{"compound": "Y5ScS6", "space_group": "C2/m", "method": "r²SCAN", "daylight through a 10 nm film [%]": 76, "width of hyperbolic range [eV]": 0.00, "mean interband ε2 from 800 to 2500 nm": 2.9}